Calculated properties

compound  symmetry  system  theory  result
ordered MgSe0.8S0.2  Immm  -  r²SCAN+rVV10  crystal density 3.95 g/cm^3; decomposition energy (negative if stable) 8 meV/atom; cohesive energy E_c 3.81 eV per atom
Cs4SCl2  I41/amd  -  r²SCAN+rVV10  crystal density 3.52 g/cm^3; decomposition energy (negative if stable) 63 meV/atom; cohesive energy E_c 3.08 eV per atom
La7MgInAl7O24  P1  -  r2SCAN  crystal density 6.22 g/cm^3; decomposition energy (negative if stable) 92 meV/atom; cohesive energy E_c 6.46 eV per atom; D(E_F) 0.29 per eV per atom
CeTi2O5  Pmmn  -  HSE06  crystal density 4.83 g/cm^3; decomposition energy (negative if stable) 29 meV/atom
LaZn5  P6/mmm  -  r²SCAN+rVV10  crystal density 7.33 g/cm^3; decomposition energy (negative if stable) -2 meV/atom; cohesive energy E_c 2.45 eV per atom; D(E_F) 0.34 per eV per atom
ordered Cd0.2Zn0.8Se  R3m  -  r²SCAN+rVV10  crystal density 5.42 g/cm^3; decomposition energy (negative if stable) 16 meV/atom; cohesive energy E_c 2.95 eV per atom
Cu2MoO4  P-1  without spin polarization  r2SCAN  crystal density 5.19 g/cm^3; cohesive energy E_c 4.92 eV per atom
Zr2Co2Zn  P4/mbm  -  r2SCAN  crystal density 7.51 g/cm^3; decomposition energy (negative if stable) 84 meV/atom; cohesive energy E_c 4.69 eV per atom; D(E_F) 0.58 per eV per atom
Ac3Rh2  R-3c  -  r2SCAN  crystal density 8.94 g/cm^3; decomposition energy (negative if stable) 7 meV/atom; cohesive energy E_c 4.94 eV per atom; D(E_F) 0.49 per eV per atom
Ag3In2  P-3m1  -  r2SCAN  crystal density 8.71 g/cm^3; decomposition energy (negative if stable) 24 meV/atom; cohesive energy E_c 2.72 eV per atom; D(E_F) 0.25 per eV per atom
Mo3N2  R-3m  -  r²SCAN+rVV10  crystal density 9.42 g/cm^3; decomposition energy (negative if stable) 12 meV/atom; cohesive energy E_c 6.00 eV per atom; D(E_F) 0.51 per eV per atom
MnZn8  I4/mmm  -  r2SCAN  crystal density 7.55 g/cm^3; decomposition energy (negative if stable) 24 meV/atom; cohesive energy E_c 1.68 eV per atom; D(E_F) 0.29 per eV per atom
ordered BeSnAs1.5P0.5  C2  -  r²SCAN+rVV10  crystal density 4.95 g/cm^3; decomposition energy (negative if stable) 2 meV/atom; cohesive energy E_c 3.68 eV per atom
CuGeAsTe  R3m  -  r²SCAN+rVV10  crystal density 5.81 g/cm^3; decomposition energy (negative if stable) 50 meV/atom; cohesive energy E_c 3.48 eV per atom; D(E_F) 0.25 per eV per atom
CoAl3O6  R3  -  r²SCAN+U  crystal density 4.60 g/cm^3; decomposition energy (negative if stable) 23 meV/atom
BiOS  I4/mmm  -  r²SCAN+rVV10  crystal density 7.64 g/cm^3; decomposition energy (negative if stable) 81 meV/atom; cohesive energy E_c 3.75 eV per atom